Simulation summary

Cd5PbCl12 in #12 / r²SCAN+rVV10 / average Pb Bader charge 1.32 e / average Cd Bader charge 1.21 e / average Cl Bader charge -0.62 e
AuSr2Ge in #123 / r2SCAN / luminous transmittance of a 10 nm thick film 48 % / spectral width of the hyperbolic regime 0.00 eV / interband ε2 averaged over 800–2500 nm 28
FeI3Cl4 in #44 / r²SCAN+U+rVV10 / calculated Eg^dir 1.28 eV / calculated band gap including spin-orbit coupling 1.15 eV
K5NbC8N8 in #82 / r2SCAN / band-gap shift per unit pressure -13.8 meV/GPa / calculated dE_g/d ln V 0.36 eV / calculated direct band gap deformation potential ∂Eg,dir/∂ln V 0.14 eV / bulk modulus 25.8 GPa